{"compound": "wurtzite GaN", "system": "gallium vacancy complexed with a substitutional oxygen impurity at the nitrogen site, charge state -2, Cs symmetry", "method": "RPBE at r2SCAN's lattice", "mean distance from O to 3 Ga neighbours (for the defect's O) [Å]": 1.912}
{"compound": "β-Ga₂O₃", "space_group": "C2/m", "system": "oxygen self-interstitial, charge state -2, Cs symmetry", "method": "HSE06 at r2SCAN's lattice", "mean distance from O to 3 Ga neighbours (for the defect's O, 80-site cell, one k-point) [Å]": 2.042}